Computed values

Within r²SCAN, Al1 Ho4 Pt1 (#216) is found to have a ΔE_f of -0.72 eV atom⁻¹.